wurtzite zinc oxide (P6_3mc), Cr atom occupying a Zn lattice site (Cr(Zn)), charge state +1, 3 unpaired electrons; HSE; on-site spring constant k_min of chromium in the most compliant direction 17.0 eV/Å²; Cr self-force constant in the principal direction of intermediate stiffness 17.5 eV/Å²; largest eigenvalue of the on-site force-constant matrix of Cr 23.0 eV/Å²
zincblende indium arsenide (F-43m), Cr atom occupying an In lattice site (Cr(In)), charge state +1, 2 unpaired electrons; HSE; direction-independent on-site spring constant k of chromium 8.4 eV/Å²